Computed values

Within rev-vdW-DF2, BiN (C2/m) is found to have a mean atomic volume of 35.2 Å³/atom.

Sr2Ag2MgO2Se2 (I4/mmm) was studied in MACE-MPA-0+D3(BJ) (machine-learned potential), where its mean atomic volume equals 17.9 Å³/atom.

rhombohedral Al$_2$Br$_6$Ra (R3) was studied in r2SCAN+D3(BJ)-ATM+SOC, where its enthalpy of formation equals -1.69 eV atom⁻¹.

tetragonal ordered AlP$_{0.25}$As$_{0.75}$ (P$\bar{4}$m2) was studied in DFT (PBEsol), where its polycrystalline shear wave velocity equals 3.474 km/s and its θ$_D$^el equals 409.2 K.

rhombohedral BaPbTe$_2$ (R$\bar{3}$m) was studied in DFT (LDA), where its enthalpy of formation equals -1.04 eV atom⁻¹.

Experiment gives unstrained CuSbS2 (Pnma) a band gap of 1.5 eV. chalcostibite copper antimony disulfide (-1.5% uniaxial strain along [100]) was studied in DD-r2SCANH, where its theoretical VBM–CBM gap equals 1.44 eV.

Within DFT (PBEsol), ScIn5N6 (P-4m2) is found to have a mean atomic volume of 15.3 Å³/atom.

rhombohedral AlGaN$_5$Y$_3$ (R3m) was studied in DFT (PBEsol), where its enthalpy of formation equals -1.14 eV atom⁻¹.